| Compound | Case | Functional | Remark | Result |
|---|---|---|---|---|
| chd adsorbed on Ir(111) precovered with 1.9 (MeCp) per nm² | 1.61 nm² cell, chd: 1,3-cyclohexadiene | rev-vdW-DF2 | - | shortest bond from adsorbate C to surface Ir 2.14 Å; longest C-C bond length within the adsorbate 1.53 Å |
| OOH adsorbed on Rh(111) precovered with 11.9 O per nm² | 1.01 nm² cell | RPBE//rev-vdW-DF2 | the same calculation in rev-vdW-DF2 missed its lab check on clean surfaces; the layer rearranges into a higher form than its reference, and a lower one may exist; an adsorbed state may be short-lived; a bond is so stretched that an adsorbate may be little more than its pieces; includes a transfer of charge that depends on the cell, and is probably overstated | change in adsorption energy from the clean surface (positive if weaker) 0.91 eV |
| gas-phase reaction Si(OCH$_3$)$_3$(OH) + H$_2$O → Si(OCH$_3$)$_2$(OH)$_2$ + CH$_3$OH | - | transition-state theory with Eckart tunneling on CCSD(T)//ωB97X-D3(BJ) | the same calculation in ωB97M-V missed its lab check on rates | log10 of the rate constant in cm³ molecule⁻¹ s⁻¹ (100 °C, high-pressure limit) -27.6; log10 of the rate constant in cm³ molecule⁻¹ s⁻¹ (200 °C, high-pressure limit) -24.9; log10 of the rate constant in cm³ molecule⁻¹ s⁻¹ (300 °C, high-pressure limit) -23.1; log10 of the rate constant in cm³ molecule⁻¹ s⁻¹ (400 °C, high-pressure limit) -21.8 |
| O vacancy in a-InGaZnO$_4$ (quench rate 270 K/ps) | 168-atom sample no. 1 | HISS + transition-state theory with r2SCAN prefactors | a learned potential made the glass; not checked against measurements; corrected for the glass's own relaxation | log10 of the diffusivity's Arrhenius prefactor in cm²/s (charge +2, 100 to 400 °C) -0.7 |
| transition state of the gas-phase abstraction Sc(Me-amd)3 + H → Sc(CH3NC(CH3)NCH2)(Me-amd)2 + H2 | doublet path; Me-amd: N,N'-dimethylacetamidinate | ωB97X-D3(BJ) | - | magnitude of the imaginary frequency 844 cm-1; total Hirshfeld charge on the first reactant's atoms 0.05 e; net spin population on the first reactant's atoms 0.46 |
| substrate-free film of 7 cation layers cut parallel to (0001) from a wurtzite-type AlN crystal (P63mc) | 2×2 cell, with 3 × (OH⁻ added on the positive face and H⁺ added on the negative face), doped with 1 Ga for Al per 33 Å² cell, dopants in the middle layers | r2SCAN+rVV10 | not checked against measurements; sensitive to the arrangement of H; its sign can depend on which middle layer the dopants took | change on doping in the vacuum-level step (polarization's positive face minus polarization's negative face) -0.08 eV |
| bare TiO$_2$ rutile (110) surface | C atom (in C5H7O2; bonded to H and 2 C) of reacted acetylacetone (enol) (split into C5H7O2 (on Ti) and H (on O)), coverage 0.87 per nm² | HSE06 ΔSCF on r2SCAN+rVV10 geometries | not checked against measurements; other products may be lower | core-level C 1s binding-energy shift (relative to C bonded to H and 2 C in gaseous Hacac) -0.05 eV |
| H$_3$PO$_4$-promoted Si–O hydrolysis in water of Si(CH$_3$)$_3$-OH (a cluster model of low-k organosilicate glass) | 3 further explicit waters, etchant at 1 mol/L, associative path | PBE0-D3(BJ)/SMD//B3LYP-D4 | this method missed its lab check | Gibbs energy barrier at 25 °C (largest rise from the reactants or any minimum reached first) 79.6 kJ/mol; log10 of the Eyring rate per bond in s⁻¹ (25 °C, 1 mol/L of etchant) -1.2 |